{"compound": "cubic ScSb(100)/orthorhombic Co₂Si(001) interface", "method": "r2SCAN+rVV10", "W_sep [J/m²]": 2.15, "shortest interfacial contact distance [Å]": 2.46, "CPD [eV]": -0.510}
{"compound": "rhombohedral RbTbS₂(101̄4)/hexagonal MoSe₂(0001) interface", "method": "r2SCAN+rVV10", "W_sep [J/m²]": 0.337, "shortest interfacial contact distance [Å]": 3.49, "interface dipole (ID) [eV]": -0.376}
{"compound": "tetragonal Zr₉S₂(001)/fcc Cu(100) interface", "method": "r2SCAN+rVV10", "W_sep [J/m²]": 3.44, "shortest interfacial contact distance [Å]": 2.55, "CPD [eV]": -0.994}
{"compound": "tetragonal Sr₄As₂O(001)/cubic RbBr(100) interface", "method": "r2SCAN+rVV10", "W_sep [J/m²]": 0.634, "shortest interfacial contact distance [Å]": 3.11, "interface dipole (ID) [eV]": 0.711}